Computed values

PBEsol on HSE06 geometries gives a nearest-neighbor Sn<sub>Ga</sub>–Va<sub>Ga</sub> pair in wurtzite gallium(III) nitride (charge -1, spin 1/2, about C1 symmetry, nucleus: Ga with 4 N at 1.95 Å, 3.48 Å from the atom with the most spin) (remark: the isotropic part lacks core polarization) an isotropic ⁶⁹Ga hyperfine coupling a of -8.80 MHz and an axial ⁶⁹Ga hyperfine coupling b (A∥ = a + 2b) of 0.41 MHz.